First-principles data

K4CuP2S8 (P-1) | EV93 | magnetic moment 0.07 μB/atom
Zn2SiGeN4 (Pc) | PET-MAD-S 1.6 (machine-learned potential) | shear modulus (Hill average) 112.2 GPa | Young's modulus (Hill average) 281.4 GPa | highest zone-centre vibration of the computed cell 860.2 cm⁻¹ | energy of mixing from ZnSiN2 and ZnGeN2 in the Pna21 structure 4.299 meV/atom | Poisson's ratio (Hill average) 0.254 | longitudinal speed of sound in a polycrystal 7.844 km/s
N (C2/c), at 6 GPa | r²SCAN+D3(BJ) | lowest optical phonon at the zone centre (negative if imaginary) 116.5 cm⁻¹
Ba2Rh (Fm-3m) | DFT-HSE06 | theoretical band gap 0.00 eV